With optPBE-vdW, we obtain for tetragonal AlFe₂BiO₆ (P4/mmm, No. 123) a net magnetic moment μ of 0.5 μB per atom.

With DFT-PBEsol, we obtain for Mn3Ge (Pm-3m) (-1.5% uniaxial strain along [001]) a net magnetic moment μ of 1.3 μB per atom. Experimentally, unstrained Mn3Ge (D0_22, I4/mmm) has a saturation moment per atom of 0.23 μB (298 K, composition Mn3.4Ge).

Calculations on cubic Fe₄ReV (F-43m, No. 216) with LDA (VWN) yield a net magnetic moment μ of 0.7 μB per atom.

With DFT-PBEsol, we obtain for rhombohedral NiFeLa₂O₆ (R-3, No. 148) a net magnetic moment μ of 0.4 μB per atom.

With PBEsol+U, we obtain for Ca2VO4 (I-42d) (spins ferromagnetic) a net magnetic moment μ of 0.1 μB per atom.

Calculations on La2FeGaC (P4/mmm) with DFT-PBEsol yield a net magnetic moment μ of 0.1 μB per atom.

Calculations on MnNi3Pt (I4mm) (on the lattice of MnNi3Co) with HSEsol yield a net magnetic moment μ of 1.3 μB per atom.

Calculations on cubic NiIr₇ (Fm-3m, No. 225) (uniaxial strain ∥ [110]: -1.5%) with DFT-PBEsol yield a net magnetic moment μ of 0.2 μB per atom.

With hybrid DFT (HSE06), we obtain for MgCoAu2B (P4/mmm) a net magnetic moment μ of 0.4 μB per atom.

Calculations on FePd2Ni (P2/m) (at 8 GPa) with r2SCAN+SOC yield a net magnetic moment μ of 1.1 μB per atom.

Calculations on cubic VKCs₂Br₆ (Fm-3m, No. 225) (ferromagnetic (111) planes stacked antiferromagnetically) with DFT (LDA) yield a net magnetic moment μ of 0.0 μB per atom.

With DFT (r2SCAN), we obtain for tetragonal Mg₂EuGe₂ (I4/mmm, No. 139) a net magnetic moment μ of 1.4 μB per atom.